Crystal	Case	Method	Remark	Result
isolated neutral Lu–Lu atom pair	lowest-energy electronic solution found, head-on encounter, energy as ECM	scalar-relativistic r2SCAN	not checked against measurements	minimum interatomic separation R_min in a collision at 1000 eV 0.745 Å; minimum interatomic separation R_min in a collision at 3000 eV 0.567 Å
an isolated pair of neutral Ta and Hg atoms	lowest electronic state found, head-on collision, by centre-of-mass energy	scalar-relativistic PBE0	not checked against measurements; lacks spin-orbit coupling, which matters here	minimum interatomic separation R_min in a collision at 1 eV 2.306 Å; minimum interatomic separation R_min in a collision at 3 eV 2.096 Å; minimum interatomic separation R_min in a collision at 10 eV 1.823 Å; minimum interatomic separation R_min in a collision at 30 eV 1.552 Å; minimum interatomic separation R_min in a collision at 100 eV 1.260 Å